First-principles data

- monoclinic LaYLu2O6 [Pm]: revPBE m_e* 0.63 m_e
- Zn4Te3S [Cm]: PBEsol computed energy gap 0.61 eV
- monoclinic ZrTiO4 [P2_1/c]: PBEsol orientationally averaged effective hole mass (harmonic average) 2.711 m_e
- trigonal In2GaN3 [P-3m1], (10-10)-plane biaxial strain: +1.5%: GFN1-xTB (tight binding) volume per atom 13.3 Å³ per atom
- Ba2SrTi3O9 [Amm2]: MACE-MPA-0 (machine-learned potential) volume per atom 13.1 Å³ per atom
- monoclinic InAl2Sb3 [Cm], 44% unlike-species pairs, Cm ordering: rSCAN (remark: doubtful: it includes the strain energy of another functional's geometry) total energy with respect to the Cm configuration with 50% unlike-atom pairs 4.753 meV atom⁻¹
- CuAu-I ordered InGaAs2, (001)-plane biaxial strain: +0.75%: PET-MAD-S 1.6 (machine-learned potential) elastic strain energy 0.751 meV atom⁻¹, average of the two in-plane principal stresses (tension taken as positive) 0.622 GPa
- tetragonal MnAu2 [I4/mmm], (001)-plane biaxial strain: +2.4%: PBEsol DOS within ~0.2 eV of E_F 0.339 states/eV per atom, average electron speed at the Fermi level 7.638 10⁵ m/s, near-E_F spin polarization -6.59 %, largest on-site spin moment 3.717 μ_B, elastic strain energy 8.047 meV atom⁻¹, average of the two in-plane principal stresses (tension taken as positive) 3.586 GPa [lab value: unstrained MnAu2 (CaC2 type, I4/mmm): ordered moment = 3 μB (for Mn)]